Simulation summary

r2SCAN+D3(BJ) run on antimonselite (antimony(III) selenide), -3% biaxial strain in the (010) plane, other dimensions held finished: mean in-plane stress, positive in tension = -2.045 GPa
GGA-PBEsol run on Ag10InSn (C2/m), -3% biaxial strain in the (001) plane finished: mean in-plane stress, positive in tension = -2.278 GPa
r2SCAN meta-GGA run on Na2CuAg3Cl6 (C2), -3.6% biaxial strain in the (100) plane, other dimensions held finished: mean in-plane stress, positive in tension = -0.252 GPa
vdW-DF3-opt1 run on KAlSbH (R3m), +2% biaxial strain in the (0001) plane finished: mean in-plane stress, positive in tension = 1.620 GPa
GGA-PBEsol run on B7P2As3Sb2 (R3m), +2.4% biaxial strain in the (11-20) plane finished: mean in-plane stress, positive in tension = 7.475 GPa
GGA-PBEsol run on Cu2SiO4 (I-42d), +1.6% biaxial strain in the (001) plane (remark: doubtful: two programs disagree under PBEsol) finished: mean in-plane stress, positive in tension = 0.970 GPa
rigid-ion Morse (force field) run on ordered Si0.5Ge0.5O2 (Cc), +1.6% biaxial strain in the (001) plane, other dimensions held (remark: doubtful) finished: mean in-plane stress, positive in tension = 4.317 GPa
r2SCAN meta-GGA run on Sn3Si4C3 (R3m), +1% biaxial strain in the (0001) plane finished: mean in-plane stress, positive in tension = 1.777 GPa